Sc4CNO2 (I4/mmm); GGA-PBEsol; density of states within about 0.4 eV of the Fermi level: 0.194 states/eV per atom
Nb3Ni (Pm-3n), neutral Nb-on-Ni antisite, 32-atom cell; BEEF-vdW; density of states within about 0.4 eV of the Fermi level: 1.105 states/eV per atom